Calculated properties

We ran LDA on ZrVS2Se2 (Pm, monoclinic) (+2% uniaxial strain along [001], other dimensions held) and found that its net moment is 0.15 μB per atom.

We ran LDA on TlInS3 (R3m, rhombohedral) and found that its energy of formation is -0.44 eV per atom.

When cubic PbTiO3 is calculated with GGA-PBEsol (remark: doubtful), the mean electron mass is 0.67 electron masses.

When B2 AlRh (Pm-3m) is calculated with GGA-PBEsol, the density of states within about 0.2 eV of the Fermi level is 0.259 states/eV per atom and the mean Fermi velocity is 5.242 10⁵ m/s.

When NbW2MoSe8 (Imm2) (+2.25% biaxial strain in the (010) plane) is calculated with PBE+D3(BJ), the longest distance from Se to its first shell of neighbours is 2.589 Å and the strain normal to the (010) plane is -0.872 %.

We ran HSE on a free-standing 2D crystal of Hf2TiSnS8 (+0.8% biaxial strain in its plane) and found that its calculated smallest direct gap is 1.615 eV.

When rock-salt HfC (Fm-3m) (-3% biaxial strain in the (001) plane) is calculated with GGA-PBEsol, the lowest optical phonon at the zone centre (negative if imaginary) is 394.3 cm⁻¹.

We ran HSE06+D3(BJ) on LaSiGeNbO8 (I-4m2, tetragonal) and found that its calculated smallest direct gap is 4.257 eV.